Computed values

ordered Cs$_{0.5}$Rb$_{0.5}$CdBi (P4mm) was studied in MACE-MPA-0 (machine-learned potential), where its lowest zone-center optical phonon frequency (negative if imaginary) equals 35.10 cm⁻¹.